Simulation summary

We ran DFT-LDA on a (110) slab of CaZn₂Al₂ (P4/nmm) (4.1 Å thin film) (remark: doubtful: it includes the strain energy of another functional's geometry) and found that its surface energy σ is 1.12 J/m2.
We ran r2SCAN meta-GGA on ordered In₀.₄Ga₀.₆As₀.₈Sb₀.₂ (I4̄m2) and found that its E_f is -0.34 eV/atom.